When Hf on Ga's site in β-Ga2O3 (C2/m) (octahedral Ga site, charge +1, no free-carrier scattering, 1e20 defects/cm³, averaged over directions) is calculated with PBEsol (partly with r2SCAN force constants) + T-matrix and Boltzmann transport (remark: the same calculation in r2SCAN missed its lab check on dopants that give free carriers; the defect's scattering is probably a little low; probably a little high, from the phonon mesh), the relative decrease in lattice thermal conductivity κL at room temperature is 22 % and the increase in inverse thermal conductivity at room temperature is 16 m K/kW. We ran DFT (r2SCAN) on interstitial Fe at the 30° Shockley partial in Si (Fd3̄m) (Burgers vector 1/6⟨112⟩, line along ⟨110⟩, glide plane (111), core structure: glide set, with its core atoms paired along the line, one defect per 15.4 Å of line) (remark: this method missed its lab check; for the charge and state that HSE06 prefers) and found that its dislocation binding energy of the defect with charge +1, positive if attractive is 0.14 eV and its dislocation binding energy of the defect with charge 0, positive if attractive is 0.27 eV. When HexSH adsorbed on Mo(110), with half a layer of O in threefold hollows (2×1) (adsorbed as the whole molecule, 0.89 per square nanometre) is calculated with rev-vdW-DF2 (remark: at best metastable, as a reacted form is lower in r2SCAN+rVV10), the shortest adsorbate–surface S–Mo distance is 2.44 Å. When the 6-cation-layer free-standing (101̄0) slab of hexagonal wurtzite AlN (P63mc) (2×1 lateral supercell (A = 31 Å²), top and bottom surfaces each carrying 1 NH₃) is calculated with r2SCAN+rVV10 (remark: not checked against measurements; sensitive to the arrangement of H; the k-mesh can miss a band edge), the electron affinity (EA) based on the bulk conduction band edge, averaged over the top and bottom surfaces is -0.41 eV. When the reaction N-H* + HfCl4 → N-HfCl3* + HCl (first ligand exchange) on θ-TaN(0001), with a full layer of NH in the places of the next N (0.89 nm² surface cell) is calculated with r2SCAN+rVV10, the Bader charge of reacting H (TS) is 0.41 e, the Bader charge of reacting Hf (TS) is 2.49 e and the Bader charge of reacting Cl (TS) is -0.55 e. When an In atom (neighbours O at 2.05, 2.09, 2.16 and 2.21 Å; nearest metal Ga at 3.13 Å; 2.09 Å from the defect) at an O vacancy (charge +1; the missing O was bonded to 1 In, 1 Ga and 1 Zn; nearest metals Ga at 1.9 Å, In at 2.1 Å, Zn at 2.7 Å, Zn at 2.8 Å and Zn at 3.4 Å) in amorphous InGaZnO4 of low density (5.53 g/cm³) is calculated with LAK on r2SCAN geometries (remark: not checked against measurements; a learned potential made the glass; it may ionize in a larger cell; the isotropic part lacks core polarization; this form is never the stable one in HSE06), the ¹¹⁵In Fermi contact hyperfine coupling is 844 MHz, the smallest-magnitude principal value of the ¹¹⁵In hyperfine tensor is 809 MHz, the principal ¹¹⁵In hyperfine coupling constant of intermediate magnitude is 812 MHz and the A_max(¹¹⁵In) (hyperfine principal value of largest magnitude) is 910 MHz. When the gas-phase dissociative ionization e⁻ + CF3CH=CHF → CF3CHCF + H⁺ + 2 e⁻ (parent molecule: (E)-1,3,3,3-tetrafluoropropene) is calculated with CCSD(T)//ωB97X-D3(BJ), the thermochemical threshold Eth(0 K) is 18.46 eV. When wz-GaN:Zn,Ge with 8.33% Zn and 8.33% Ge as percentages of all cation sites (fully relaxed Ga₄₀Zn₄Ge₄N₄₈ supercell, one special quasi-random structure) is calculated with DFT (r2SCAN) (remark: the same calculation in r2SCAN+rVV10 missed its lab check), the basal-plane high-frequency permittivity ε∞,11, 3 ∥ c is 5.50 and the high-frequency relative permittivity ε∞ along c is 5.69. When an ordered monolayer of the carboxylic acid C3H6O2 (R-COOH → RCOO* + H*, R = ethyl, H* on a surface anion) on (001) face of bare monoclinic WO₃ is calculated with rev-vdW-DF2 (remark: not checked against measurements; a small difference, which magnifies errors; at one density or more, protons moved, so the layer isn't quite the equation's product), the reaction energy per additional molecule as coverage goes from 1.84 to 3.69 nm⁻² (negative if favourable) is -1.4 eV. When H loss from BH₂⁺ to give BH⁺ in the gas phase is calculated with ωB97M-V//ωB97X-D3(BJ) (remark: not checked against measurements), the reaction energy for dissociation at 0 K is 5.04 eV. We ran rev-vdW-DF2 on tetragonal Ni₁₂P₅ (remark: not checked against measurements; has imaginary modes) and found that its heat of formation (from solid Ni and black phosphorus) is -0.5 eV per atom. When Mo diffusion via vacancies in Rh (Fm3̄m) (substituting for Rh, as a complex with a vacant Rh site) is calculated with RPBE on r2SCAN geometries (remark: not checked against measurements; a lower, disordered structure isn't counted), the Em (3D) is 1.87 eV, the E_saddle,max (solute hops) − E_min (solute–vacancy pair) is 1.87 eV and the vacancy–solute binding energy, positive for attraction is -0.05 eV.